Simulation summary

Calculations on KZn4AsP2 [R3m] with r2SCAN meta-GGA yield a density-of-states mass of the electrons of 2.29 mₑ, an electron mass in the lightest direction of 0.24 mₑ, an electron mass in the heaviest direction of 2.77 mₑ, an electrons' distance to the next band at their edge of 1.05 eV, a density-of-states mass of the holes of 1.22 mₑ and a hole mass in the lightest direction of 0.37 mₑ.

With r2SCAN meta-GGA, we obtain for AlTaO4 [P2/c] a density-of-states mass of the electrons of 2.14 mₑ, an electron mass in the lightest direction of 0.85 mₑ, an electron mass in the heaviest direction of 2.21 mₑ, an electrons' distance to the next band at their edge of 0.20 eV, a density-of-states mass of the holes of 4.20 mₑ and a hole mass in the lightest direction of 1.39 mₑ.

Calculations on MgSr3Ge2O8 [P21/c] with r2SCAN meta-GGA yield a density-of-states mass of the electrons of 0.43 mₑ, an electron mass in the lightest direction of 0.43 mₑ, an electron mass in the heaviest direction of 0.46 mₑ, an electrons' distance to the next band at their edge of 1.57 eV, a density-of-states mass of the holes of 12.17 mₑ and a hole mass in the lightest direction of 3.95 mₑ.

With r2SCAN+rVV10, we obtain for GaTeCl [Pnnm] a density-of-states mass of the electrons of 1.43 mₑ, an electron mass in the lightest direction of 0.20 mₑ, an electron mass in the heaviest direction of 3.71 mₑ, an electrons' distance to the next band at their edge of 0.15 eV, a density-of-states mass of the holes of 0.72 mₑ and a hole mass in the lightest direction of 0.20 mₑ.